Computed values

Calculations on the (11-20) trigonal AlGaN2 surface (No. 156) (9.4 Å slab) with LDA yield an electron affinity (EA) of 3.82 eV.